Computed values

At the rev-vdW-DF2 level, solid Ba(C13H22N)2 (C13H22N has SMILES Cc1c(C)c(CCN(C)C)[c-](C)c1C) (6 formula units per primitive cell of the R3̄c molecular crystal) shows a mass per unit volume of 1.346 g/cm³, a lattice constant a of 16.931 Å and a lattice constant c of 46.686 Å. According to RPBE//rev-vdW-DF2, the reaction AlH(N(CH3)3)* → AlH* + N(CH3)3* on Pt(111) (remark: this method puts whole depositions too far uphill; a pose with a barely broken bond is lower) has a ΔE_rxn (species adsorbed separately) of 0.30 eV. According to r2SCAN ΔSCF on r2SCAN+rVV10 geometries, a surface Ga atom (bonded to 3 N, and to C of the adsorbate; 0.2 Å above the adsorbate-free surface's top heavy atom) beside reacted SiMe3Cl (split into C2H6ClSi (on Ga and N) and CH3 (on Ga)) on bare GaN(101̄0) surface (coverage 1.01 × 10¹⁴ cm⁻²) (remark: its lab check passed, but had no case like this; its calibration, in a metal, may not carry over; other products may be lower) has a BE(Ga 2p3/2) relative to E_vac of the surface prior to adsorption (single-line experimental calibration) of 1121.95 eV. At the r2SCAN with half a core hole level, an O atom (neighbours Zn at 1.97 Å (which has 5 O), In at 2.10 Å (6 O), Ga at 2.14 Å (5 O), In at 2.23 Å (6 O)) in a-InGaZnO (In:Ga:Zn = 4:2:3) (no defects, quench #2, broadening = 1 eV, energy calibrated to expt. ZnO peak) (remark: such values missed their lab check; a learned potential made the glass) shows an O K-edge XANES onset energy at σ = 0.25 Mb of 531.66 eV, an E_centroid (O K-edge XAS, 528–548 eV) of 538.59 eV, a location of the 1st of 2 maxima in the O K-edge absorption cross-section of 534.9 eV and a position of the 2nd of 2 oxygen K-edge absorption peaks of 538.7 eV.